DFT (r2SCAN) run on CaNbRu (P4/nmm) finished: average QTAIM charge of Ca = 1.31 e, average QTAIM charge of Nb = 0.81 e, average QTAIM charge of Ru = -2.12 e
r2SCAN+rVV10 shifted to the HSE06 gap run on LiPb2GaCl6 (R3) finished: refractive index at 589 nm (E ⊥ c) = 2.10, refractive index n in the crystallographic c direction at λ = 589 nm = 2.08
r2SCAN+rVV10 run on C₁₈H₁₄N₄O₆Zn (P-1) finished: elastic stiffness constant C44 = 17.0 GPa, elastic stiffness constant C55 = 8.2 GPa, elastic stiffness constant C66 = 7.6 GPa, elastic stiffness constant C14 = -2.9 GPa, elastic stiffness constant C15 = -1.2 GPa, elastic stiffness constant C16 = -0.3 GPa
DFT (r2SCAN) run on RbCr3S5 (C2/m) finished: elastic stiffness constant C11 = 75.5 GPa, elastic stiffness constant C12 = 24.2 GPa, elastic stiffness constant C13 = 42.6 GPa, elastic stiffness constant C22 = 144 GPa, elastic stiffness constant C23 = 40.3 GPa, elastic stiffness constant C33 = 115 GPa
r2SCAN+U run on BeMnPaO₅ (C2/c) finished: abs(C_Q) for Mn = 65.8 MHz, highest nuclear quadrupole resonance frequency of manganese = 19.6 MHz
r2SCAN+rVV10 run on Nb₂MoSe₂S₄ (Cm) finished: average QTAIM charge of Nb = 1.73 e, average QTAIM charge of Mo = 1.07 e, average QTAIM charge of Se = -0.51 e, average QTAIM charge of S = -0.88 e
r2SCAN+U run on GaVF₄ (C2/c) finished: zz component of the Ga electric-field-gradient tensor in its principal axis system = -4.53 ×10²¹ V/m², electric field gradient asymmetry η at the gallium nucleus = 0.42, abs(C_Q) for Ga = 18.7 MHz, highest nuclear quadrupole resonance frequency of gallium = 9.64 MHz, zz component of the V electric-field-gradient tensor in its principal axis system = -8.02 ×10²¹ V/m², electric field gradient asymmetry η at the vanadium nucleus = 0.22
DFT (r2SCAN) run on HfMnRuPt (F-43m) finished: spectral reflectance R(λ) at 450 nm = 46 %, spectral reflectance R(λ) at 550 nm = 49 %, spectral reflectance R(λ) at 633 nm = 48 %, spectral reflectance R(λ) at 650 nm = 49 %
DFT (r2SCAN) run on TiMnPd₂ (I4/mmm) finished: total magnetic moment per atom = 0.00 Bohr magnetons per atom
r2SCAN+U run on Ce₃UO₈ (R-3m) finished: C_abs/V of a small sphere in water (400–700 nm) = 2.8 μm²/μm³, C_abs/V of a small sphere in water (700–1350 nm) = 0.78 μm²/μm³
r2SCAN+U run on HgNi₂F₆ (P-31m) finished: total magnetic moment per atom = 0.00 Bohr magnetons per atom
r2SCAN+rVV10 run on BaGdCl5 (C2/c) finished: shear modulus = 18.4 GPa, Young's modulus (Y) = 48.6 GPa, Poisson's ratio = 0.32, calculated density = 4.37 g/cm³, bulk modulus of elasticity = 44.5 GPa, universal anisotropy factor A_U = 0.77
DFT (r2SCAN) run on Sc₂HfZr₃N₆ (C2/m) finished: average volume per atom = 11.7 A^3/atom
r2SCAN+rVV10 run on Fr₂Pa₂S₅ (Cmce) finished: formation energy relative to the convex hull = 0.0 meV per atom, calculated density = 7.03 g/cm³, E_form (SOC) = -1.822 eV per atom
r2SCAN+rVV10 run on GdOBr (P4/nmm) finished: average volume of gadolinium atoms by Bader partitioning = 15.6 Å3, average volume of oxygen atoms by Bader partitioning = 12.1 Å3, average volume of bromine atoms by Bader partitioning = 33.4 Å3
DFT (r2SCAN) run on Ta6Mo5Mn (Immm) finished: average volume of tantalum atoms by Bader partitioning = 15.7 Å3, average volume of molybdenum atoms by Bader partitioning = 17.8 Å3, average volume of manganese atoms by Bader partitioning = 14.5 Å3
DFT (r2SCAN) run on Nb3Co8Al (P3m1) finished: average volume per atom = 12.8 A^3/atom
r2SCAN+rVV10 run on La₃InSb (Fmmm) finished: average volume per atom = 32.0 A^3/atom
r2SCAN+rVV10 run on RbK₂LiCl₄ (Cmcm) finished: Rb 4p orbital occupancy per atom = 6.0, centre of gravity of the occupied Rb 4p states with respect to the top of the valence band = -8.66 eV, K 3p orbital occupancy per atom = 6.0, centre of gravity of the occupied K 3p states with respect to the top of the valence band = -10.83 eV, Cl 3p orbital occupancy per atom = 5.8, centre of gravity of the occupied Cl 3p states with respect to the top of the valence band = -0.78 eV
DFT (r2SCAN) run on NaTl(BH₄)₂ (R-3m) finished: ΔE_f = -0.23 eV per atom
DFT (r2SCAN) run on Sc₃Mo₂Si₃ (P6₃/mcm) finished: elastic stiffness constant C11 = 292 GPa, elastic stiffness constant C12 = 104 GPa, elastic stiffness constant C13 = 48.1 GPa, elastic stiffness constant C33 = 340 GPa, elastic stiffness constant C44 = 77.3 GPa
r2SCAN with spin–orbit coupling run on Na2Sr5Cl12 (C2/m) finished: r2SCAN band gap with spin-orbit coupling = 5.40 eV
DFT (r2SCAN) run on Sr₂MgNi₂ (Immm) finished: ΔE_f = 0.04 eV per atom
DFT (r2SCAN) run on Y2MgInN (P4/mmm) finished: average QTAIM charge of Y = 1.62 e, average QTAIM charge of Mg = 1.56 e, average QTAIM charge of In = -2.57 e, average QTAIM charge of N = -2.23 e
DFT (r2SCAN) run on Sr₃VO₆ (Cmc2₁) finished: average volume of strontium atoms by Bader partitioning = 17.5 Å3, average volume of vanadium atoms by Bader partitioning = 7.7 Å3, average volume of oxygen atoms by Bader partitioning = 17.7 Å3
DFT (r2SCAN) run on Zr₃Ni₈Pt (R3m) finished: real dielectric function ε_1(633 nm) = -9.6, imaginary permittivity ε″ at 633 nm = 27
DFT (r2SCAN) run on Mg₃TiAu₁₂ (P4/mmm) finished: average volume per atom = 17.4 A^3/atom
r2SCAN+rVV10 shifted to the HSE06 gap run on AgIn₅S₈ (C2) finished: calculated excess of the optical onset over the energy gap = 0.18 eV, photon energy at which the direct absorption coefficient reaches 10 μm⁻¹ = 3.21 eV, 589 nm absorption coefficient due to k-conserving transitions = 2.4 per μm, ideal solar cell efficiency for a 0.5 μm thick absorber with direct absorption only = 24.2 %
DFT (r2SCAN) run on HfCo₆Zn₆ (Immm) finished: average QTAIM charge of Hf = 1.67 e, average QTAIM charge of Co = -0.25 e, average QTAIM charge of Zn = -0.03 e
DFT (r2SCAN) run on TaFeIrAl (F-43m) finished: DOS at the Fermi level (SOC included) = 0.28 per eV per atom, E_coh (SOC) = 6.15 eV per atom
r2SCAN+U run on CaVF₆ (P-1) finished: K_0 = 8 GPa
r2SCAN+rVV10 run on Y₆InGe₂Te₃ (C2/m) finished: abs(C_Q) for Ge = 4.74 MHz, highest nuclear quadrupole resonance frequency of germanium = 0.737 MHz